Within r²SCAN, Rh3NiB2 (C2/m) is found to have a volume of 11.3 Å³/atom.